DFT results

beta-Si3N4 [P63/m], P on Si's site next to a vacancy of N, charge 0, on the N site with 3 Si at 1.73 to 1.74 Å | DFT-r2SCAN (remark: the vacancy's electrons may be shared out unevenly) | Bader charge on a single Si atom at 4.4 Å from the defect centre: 3.09 e | Bader charge on a single Si atom at 5.2 Å from the defect centre: 3.09 e
amorphous HfO2 with 6.7 OH per nm², Si atom (bonded to 3 H and N) of intact adsorbed SiH3(NiPr2), coverage 0.84 per nm² | r2SCAN on r2SCAN+rVV10 geometries (remark: one small patch, and a learned potential made the glass) | Bader charge on Si in the ground state: 2.74 e | Bader charge on Si in the core-hole state, including the charge of the hole: 2.09 e | Bader electron gain ΔN of the adsorbate in response to core ionization (overestimates the transferred charge): 0.14
amorphous SiO2 with 4.1 OH groups/nm², Si atom (in C4H11OSi; bonded to O and 2 C, and to O of the surface) of the adsorbed product of the step O-H* + SiMe3(OEt) → O-SiMe2(OEt)* + CH4, coverage 0.69 per nm² | r2SCAN on r2SCAN+rVV10 geometries (remark: one small patch, and a learned potential made the glass; the surface is metastable, as it has a lower form; the product may have lower forms) | Bader charge on Si in the ground state: 3.00 e | Bader charge on Si in the core-hole state, including the charge of the hole: 2.55 e | Bader electron gain ΔN of the adsorbate in response to core ionization (overestimates the transferred charge): 0.20
zinc-blende SiGe [F-43m], interstitial Si, an ordered alloy, charge 0, atom: Si with 4 Si at 2.35 to 2.49 Å and 1 Ge at 2.56 Å, part of the defect | DFT-r2SCAN (remark: leaves out electrons in basins with no nucleus) | ground-state Bader charge of Si: -0.16 e | defect-induced change in the Bader charge on silicon: -0.51 e
clean NiSi(010) surface (indexed in Pnma with b as the shortest axis), surface Si atom (bonded to 4 Ni and Si, and to F of the adsorbate; 0.1 Å above the adsorbate-free surface's top heavy atom; one of 3 alike) beside reacted SF6 (split into F3S (on Ni) and 3 × F (on Si)), coverage 0.89 per nm² | r2SCAN on r2SCAN+rVV10 geometries (remark: the thin slab distorts; the surface is metastable, as it has a lower form; other products may be lower) | Bader charge on Si in the ground state: 1.07 e | Bader charge on Si in the core-hole state, including the charge of the hole: 0.42 e | spread of the Si 2p3/2 initial-state shifts across like atoms (highest minus lowest): 0.27 eV
TaN [No. 187], Si diffusion via vacancies, on Ta's site, paired with a vacancy of Ta | DFT-r2SCAN (remark: a structure wasn't relaxed in its final electronic state) | q_Bader(Si) at the transition state: 1.13 e | μ(Si) at the transition state: 0.0 Bohr magnetons | saddle-point relaxation volume: -1.0 Å3 | shortest Si-N interatomic distance at the saddle point: 1.96 angstrom
4H-SiC [P63mc], interstitial Mo, 4H polytype, charge 0 | DFT-r2SCAN | mean QTAIM charge q(Si) of 3 atoms 2.2 Å from the centre of the defect: 2.61 e | mean QTAIM charge q(C) of 3 atoms 2.2 Å from the centre of the defect: -2.69 e | mean QTAIM charge q(C) of 3 atoms 2.3 Å from the centre of the defect: -2.56 e | mean QTAIM charge q(Si) of 3 atoms 2.5 Å from the centre of the defect: 2.64 e | mean QTAIM charge q(Si) of 3 atoms 3.7 Å from the centre of the defect: 2.73 e | Bader charge on a single Si atom at 4.0 Å from the defect centre: 2.78 e
Nb2N [No. 162], Si-for-N substitution, the lowest of the inequivalent sites | DFT-r2SCAN | Bader charge on Si: -1.19 e | atomic magnetic moment of silicon: 0.0 Bohr magnetons | relaxation volume: 14.0 Å3 | d_min(Si-Nb): 2.37 angstrom
TiN(001)–amorphous SiO2–TiN(001) junction with O added at an areal density of 1.7 nm⁻², Si atom (bonded to 3 O at 1.62 to 1.69 Å and 1 N at 1.74 Å; 2.3 Å into the amorphous SiO2 from the electrode's outer plane) in a stack | DFT-r2SCAN (remark: one small model of the interface) | Bader charge on Si in the ground state: 3.28 e | electron accumulation on the atom upon its core ionization, counted over bands within approx. 1 eV of the Fermi level: 0.05
hydroxylated bixbyite Y2O3(111) substrate with 3.1 × 10¹⁴ bridging OH groups/cm², Si atom (in C3H9Si; bonded to 3 C, and to O of the surface) of the adsorbed product of the step O-H* + SiMe3(NMe2) → O-SiMe3* + HNMe2, coverage 0.52 per nm² | r2SCAN on r2SCAN+rVV10 geometries (remark: the product may have lower forms) | Bader charge on Si in the ground state: 2.91 e | Bader charge on Si in the core-hole state, including the charge of the hole: 2.25 e | Bader electron gain ΔN of the adsorbate in response to core ionization (overestimates the transferred charge): 0.27
α-Al2O3 (0001) (hydroxylated, bridging OH: 15.3 nm⁻²), Si atom (bonded to 2 H and 2 I, and to O of the surface) of intact adsorbed SiH2I2, coverage 0.73 per nm² | r2SCAN on r2SCAN+rVV10 geometries | Bader charge on Si in the ground state: 2.50 e | Bader charge on Si in the core-hole state, including the charge of the hole: 1.62 e | Bader electron gain ΔN of the adsorbate in response to core ionization (overestimates the transferred charge): 0.25
HfSiO4 [I41/amd], interstitial H next to interstitial H, charge -2 | DFT-r2SCAN | Bader charge on a single Si atom at 1.1 Å from the defect centre: 3.12 e | mean QTAIM charge q(O) of 2 atoms 1.9 Å from the centre of the defect: -1.40 e | mean QTAIM charge q(O) of 2 atoms 2.5 Å from the centre of the defect: -1.46 e | mean QTAIM charge q(O) of 2 atoms 2.6 Å from the centre of the defect: -1.42 e | mean QTAIM charge q(Si) of 2 atoms 2.7 Å from the centre of the defect: 3.16 e | Bader charge on a single Hf atom at 2.9 Å from the defect centre: 2.72 e